[DFT (r2SCAN)] V₃CoNi₁₂ in P4/mmm: states at the Fermi level = 0.68 per eV per atom
[DFT (r2SCAN)] Zr₆InAl in Pm3̄: states at the Fermi level = 1.13 per eV per atom
[r2SCAN+rVV10] La₆IrSe₃S₂ in C2/m: states at the Fermi level = 0.52 per eV per atom
[DFT (r2SCAN)] HfZrCSe in P-6m2: states at the Fermi level = 0.16 per eV per atom
[DFT (r2SCAN)] TiPd3Al2 in P4/mmm: states at the Fermi level = 0.57 per eV per atom
[DFT (r2SCAN)] CeAgSi2 in Cmcm: states at the Fermi level = 0.39 per eV per atom
[DFT (r2SCAN)] CoPt₆Zn in P4/mmm: states at the Fermi level = 0.76 per eV per atom
[DFT (r2SCAN)] LaPtCu in P6̄m2: states at the Fermi level = 0.57 per eV per atom
[DFT (r2SCAN)] Sc₂Cu₆Zn in P3̄m1: states at the Fermi level = 0.49 per eV per atom
[DFT (r2SCAN)] ScZrMo4 in F-43m: states at the Fermi level = 0.73 per eV per atom
[DFT (r2SCAN)] alpha-MoSi₂ in I4/mmm: states at the Fermi level = 0.068 per eV per atom
[DFT (r2SCAN)] Ca₃Ag₂ in P4/mbm: states at the Fermi level = 0.78 per eV per atom
[DFT (r2SCAN)] LaPd₅Ag₂ in I4/mmm: states at the Fermi level = 0.23 per eV per atom
[DFT (r2SCAN)] Pt₅ZnAs in P4/mmm: states at the Fermi level = 0.46 per eV per atom
[DFT (r2SCAN)] GdYbAg₂ in Fm3̄m: states at the Fermi level = 0.98 per eV per atom
[r2SCAN+rVV10] BiSn₄S₇ in Cm: states at the Fermi level = 0.33 per eV per atom
[DFT (r2SCAN)] Ca2Y2Au3 in R-3m: states at the Fermi level = 0.71 per eV per atom
[DFT (r2SCAN)] Mg11Ni4In9 in Cmmm: states at the Fermi level = 0.39 per eV per atom
[DFT (r2SCAN)] V₃W₁₃ in Amm2: states at the Fermi level = 0.36 per eV per atom
[DFT (r2SCAN)] Ta₄MnPt₅ in P4/mmm: states at the Fermi level = 0.35 per eV per atom
[DFT (r2SCAN)] TiW₃ in P4/mmm: states at the Fermi level = 0.85 per eV per atom
[r2SCAN+rVV10] KCuSnTe₃ in P2₁/m: states at the Fermi level = 0.10 per eV per atom
[DFT (r2SCAN)] VPd₃Au₂ in Cmmm: states at the Fermi level = 0.53 per eV per atom
[DFT (r2SCAN)] Y₅Au₂ in C2/c: states at the Fermi level = 0.83 per eV per atom
[r2SCAN+rVV10] Cs₃U₂NpSe₉ in P3̄m1: states at the Fermi level = 0.33 per eV per atom
[r2SCAN+rVV10] Ag₃Bi₃MnSe₈ in R3̄m: states at the Fermi level = 0.35 per eV per atom
[DFT (r2SCAN)] Li3Ta12O31 in Pm: states at the Fermi level = 0.009 per eV per atom
[DFT (r2SCAN)] Ba₃Pd₄Si₄ in Immm: states at the Fermi level = 0.53 per eV per atom
[DFT (r2SCAN)] Pt₃Au₂In₈ in Cmmm: states at the Fermi level = 0.32 per eV per atom
[DFT (r2SCAN)] Sc₅HfIn₄ in P4/mmm: states at the Fermi level = 0.57 per eV per atom
[DFT (r2SCAN)] NbNi₈ in I4/mmm: states at the Fermi level = 1.09 per eV per atom
[DFT (r2SCAN)] Nb₅Co₄P₄ in I4/m: states at the Fermi level = 0.48 per eV per atom